| formula | case | method | remark | log10 of the reactive sticking coefficient at 300 °C, neglecting site blocking by the layer |
|---|---|---|---|---|
| MoF6(ads) → MoF5(ads) + F(ads) on Mo(110) at a CH3 precoverage of 3.6 nm⁻² | surface cell area 1.12 nm² | harmonic transition-state theory on rev-vdW-DF2 | this method missed its lab check on clean surfaces' barriers; any barrier to entering the layer is left out; the saddle is mainly another motion than the bond's breaking; may be too fast, as any rise to the separated fragments isn't counted; further bonds break past the saddle | 0.0 |
| reaction Ru(cymene)(chd)* → Ru(cymene)* + chd* on Ru(10-15) precovered with 5.9 NH per nm² | 1.69 nm² cell, chd: 1,3-cyclohexadiene, cymene: p-cymene | harmonic transition-state theory on rev-vdW-DF2 | this method missed its lab check on clean surfaces' barriers; the layer rearranges into a higher form than its reference, and a lower one may exist; the search may have missed a lower arrangement of the layer; may be too fast, as any rise to the separated fragments isn't counted | 0.0 |